1. BaCuSeF (No. 129), (100)-oriented surface: r2SCAN surface energy 0.51 J/m2
2. Cu₃O₂ (No. 166), (0001)-oriented surface: r2SCAN surface energy 0.30 J/m2
3. Fe₅Si₂B (No. 140), (112)-oriented surface: r2SCAN surface energy 1.99 J/m2
4. TaO (Pm-3m), (310) surface: r2SCAN surface energy 2.10 J/m2